Calculated properties

Within RPBE//rev-vdW-DF2, the surface reaction *HCl → *Cl + *H on the Ir(111) surface already carrying 7.8 chlorine atoms per nm² (slab area 1.03 × 10⁻¹⁴ cm² per cell) (remark: the search may have missed a lower arrangement of the layer; it binds differently on the clean surface) is found to have a change in transition-state energy from the clean surface, with both energies relative to the gas of 0.98 eV.

the reaction Rh(hfac)(CO)2* → Rh(CO)2* + hfac* on Rh(211) precovered with 5.6 Al per nm² (1.78 nm² cell, hfac: hexafluoroacetylacetonate) was studied in RPBE//rev-vdW-DF2 (remark: it binds differently on the clean surface; DFT didn't follow the whole path; the clean surface's value is doubtful), where its change in transition-state energy from the clean surface, with both energies relative to the gas equals 0.18 eV.